Compound  Space group  Method  Optical dielectric constant calculated with r2SCAN
NaBiP2S6  Pc, #7  r2SCAN meta-GGA  6.79
Pb3O(BO3)F  Pbcm, #57  r2SCAN meta-GGA  4.57
tetragonal BiOI  P4/nmm  r2SCAN meta-GGA  6.99
Pb2OF2  P42/nmc, #137  r2SCAN meta-GGA  4.06
SrBeO2  R-3c, #167  r2SCAN meta-GGA  3.07
Na2Ca3AuSb3  Amm2, #38  r2SCAN meta-GGA  11.03
Hg2MoO2F4  P1, #1  r2SCAN meta-GGA  3.97
HP-RbB3O5  -  r2SCAN meta-GGA  2.59